DFT results

formula & symmetry & system & expt. & theory & remark & result \\
\hline
Re3Te2Se2Br & - & two-dimensional crystal, +1.5% biaxial strain in its plane & - & GGA-PBEsol & - & calculated E_gap 0.99 eV \\
tetragonal FeMn2Ni & P4/mmm & - & - & PET-OMat-S (machine-learned potential) & not the ground state & V/N 10.8 Å^3/atom \\
ilmenite-type magnesium metasilicate & - & -3% biaxial strain in the (0001) plane, other dimensions held & unstrained MgSiO3 (enstatite, Pbca): band gap = 8.8 eV (300 K, normal-incidence specular reflectance) & GW (G0W0@PBEsol) & - & calculated lowest direct bandgap 9.285 eV \\
monoclinic YScInN3 & C2/m & C2/m order with 57% unlike pairs & - & PET-OMAD-S (machine-learned potential) & - & formation energy per atom -1.23 eV atom⁻¹ \\
tetragonal TlCrTe2 & P4/mmm & - & - & GGA-PBEsol & - & calculated E_gap 0.00 eV \\
monoclinic Ni3Bi4 & C2/m & - & - & DFT-LDA & - & density of states N(E) averaged over approximately EF ± 0.2 eV 0.512 states/eV per atom \\
monoclinic Co10Pd5Ni & Pm & +2% uniaxial strain along [001] & - & GGA-PBEsol & - & V/N 12.0 Å^3/atom \\
tetragonal CoNi6Cu & P4/mmm & - & - & optB88-vdW & - & density of states N(E) averaged over approximately EF ± 0.2 eV 1.175 states/eV per atom; degree of spin polarisation around EF -71.33 %; maximum site-projected spin moment 1.667 μB \\